Computed values

r2SCAN+rVV10 run on GePbS3 in Cmc21 finished: net magnetization = 0.00 Bohr magnetons per atom
DFT (r2SCAN) run on AlHf2Ni2Sb in P-4m2 finished: net magnetization = 0.00 Bohr magnetons per atom
DFT (r2SCAN) run on NaI (sodium iodide) in P63/mmc finished: net magnetization = 0.00 Bohr magnetons per atom
DFT (r2SCAN) run on F4GeSr in P4/nmm finished: net magnetization = 0.00 Bohr magnetons per atom
DFT (r2SCAN) run on Ca2Na in P-3m1 finished: net magnetization = 0.00 Bohr magnetons per atom
DFT (PBEsol) run on Y3PtCd5 in P-6 finished: net magnetization = 0.00 Bohr magnetons per atom
DFT (r2SCAN) run on LiPd2Sb in Fm-3m finished: net magnetization = 0.00 Bohr magnetons per atom
hybrid DFT (HSE06) run on C2ClFN4Na6 in P-3m1 finished: net magnetization = 0.00 Bohr magnetons per atom
r2SCAN+rVV10 run on ThAs2 in I4/mmm finished: net magnetization = 0.00 Bohr magnetons per atom
DFT (r2SCAN) run on CuGeNb4 in I422 finished: net magnetization = 0.00 Bohr magnetons per atom
DFT (r2SCAN) run on InMo6S8 in R-3 finished: net magnetization = 0.00 Bohr magnetons per atom
DFT (PBEsol) run on BaInSn4 in P6/mmm finished: net magnetization = 0.00 Bohr magnetons per atom
DFT (r2SCAN) run on C2IKN2 in C2/m finished: net magnetization = 0.00 Bohr magnetons per atom
DFT (r2SCAN) run on AsCaRh in Pnma finished: net magnetization = 0.00 Bohr magnetons per atom
r2SCAN+rVV10 run on Ga2Se6Sr3 in C2/c finished: net magnetization = 0.00 Bohr magnetons per atom
DFT (r2SCAN) run on BiBr6Y in P312 finished: net magnetization = 0.00 Bohr magnetons per atom